First-principles data

Formula  Symmetry  System  Functional  Remark  Result
Y2Ni9Ga intermetallic  Cmmm, orthorhombic  -  DFT-r2SCAN  -  Curie temp. 152 K; magnetic ordering temperature in the mean-field approximation 212 K; Curie–Weiss temperature 211 K
Na2PdC2 (sodium palladium carbide)  P-3m1, trigonal  -  HSE06 with spin–orbit coupling  -  undoped Seebeck coefficient at 900 K -553 μV/K
CsBiZnTe3  Cmcm  -  r²SCAN+rVV10 shifted to the HSE06 gap  -  direct absorption coefficient at 589 nm 26 per μm
IrAgAsO6  P-31c, trigonal  -  DFT-r2SCAN  -  electric field gradient Vzz at Ir 5.54 ×10²¹ V/m²; ηQ(Ir) 0.59; Ir quadrupolar coupling constant CQ (absolute value) 109 MHz; highest nuclear quadrupole resonance frequency of iridium 57.7 MHz
La2CuAu intermetallic  P21/m, monoclinic  -  DFT-r2SCAN  -  electric field gradient Vzz at Au 21.9 ×10²¹ V/m²; ηQ(Au) 0.01
SnBa2Se2S2  P21/m, monoclinic  -  r²SCAN with spin–orbit coupling  -  undoped electrical conductivity over relaxation time along the best-conducting direction at 900 K 1.9e-05 ×10¹⁸ per Ω m s; σ2/τ (undoped, 900 K) 1.3e-05 ×10¹⁸ per Ω m s; undoped electrical conductivity normalised by relaxation time τ (third principal axis, 900 K) 3.7e-06 ×10¹⁸ per Ω m s
MnTl2SiS4  P-1, triclinic  -  r²SCAN+rVV10  -  ΔHf -0.77 eV per atom
CaIrGe (calcium iridium germanide)  P4/nmm, tetragonal  Ir-193 Mossbauer data  DFT-r2SCAN  -  ΔEQ(Ir) 1.06 mm/s; electric field gradient Vzz at Ir 6.87 ×10²¹ V/m²; ηQ(Ir) 0.00
Zr2Co2In  Cmmm  -  r²SCAN with spin–orbit coupling  -  orbital moment per Zr atom for M ∥ [1 0.19 0] 0.001 Bohr magnetons; orbital moment per Co atom for M ∥ [1 0.19 0] 0.061 Bohr magnetons; orbital moment per Zr atom for M ∥ [1 −0.43 0] -0.003 Bohr magnetons; orbital moment per Co atom for M ∥ [1 −0.43 0] 0.053 Bohr magnetons
MgPa4O10 (magnesium protactinium oxide)  I4/m, tetragonal  -  DFT-HSE06  -  calculated bandgap 0.26 eV
Li2MnIrO6 (lithium manganese iridium oxide)  C2, monoclinic  -  DFT-r2SCAN  -  Néel point 131 K; magnetic ordering temperature in the mean-field approximation 326 K; Curie–Weiss temperature -475 K; bandwidth of the spin-wave dispersion 61 meV; maximum magnon propagation speed 19 km/s
BN (boron nitride)  P63/mmc, hexagonal  diffusion of N-site O via N vacancies, hexagonal, q=+2  DFT-r2SCAN  The guest and the vacancy have formal charges of one sign, so they may repel, and be kept together only by the definition; only the highest hops were relaxed with spin polarisation  migration barrier at least along [1 0 0] 5.36 eV